Compound  Symmetry  Functional  Result
PbHg2O4  C2/m  Boltzmann equation in r2SCAN  share of the lattice thermal conductivity that is tunnelling between modes at 300 K by the Boltzmann equation in r2SCAN 2.05 %; ratio of the lattice thermal conductivity in r2SCAN at 300 K in the best direction to that in the worst 2.95; lattice thermal conductivity in r2SCAN at 300 K in the worst direction 3.52 W/(m K); mean width of the phonons, as a share of their frequency, in r2SCAN at 300 K 2.3 %; mean lattice thermal conductivity at 300 K by the Boltzmann equation in r2SCAN 6.56 W/(m K)
CaV2O6  Pbcn  r2SCAN meta-GGA  net moment 0.00 μB per atom
chalcopyrite AgAlSe2  -  HSEsol  electronic permittivity 5.98; lowest optical vibration at Γ 31 cm⁻¹; highest vibration at Γ, with the longitudinal shift 398 cm⁻¹
AgGaO8S2  C2/m, #12  HSE06 hybrid DFT  volume 13.2 Å³ per atom